DFT results

[r2SCAN] VCr2Mn in I4/mmm: bare Drude plasma energy = 3.43 eV, minimum unscreened ħω_p over polarizations = 2.97 eV, lowest plasmon energy = 15.77 eV, fraction of incident sunlight absorbed by an opaque specimen = 46 %, daylight transmittance of a 10 nm film = 14 %, energy width ΔE of the hyperbolic window = 0.00 eV
[r2SCAN] Sc₂RhPtAl₄ in Amm2: volume = 17.2 Å³ per atom